First-principles data

formula & symmetry & case & method & strain energy [meV atom⁻¹] & mean in-plane stress (negative in compression) [GPa] \\
\hline
Sr2MgB2O6 & No. 12 & +1.5% biaxial strain in the (010) plane, other dimensions held & DFT (PBE) & 2.875 & 2.911 \\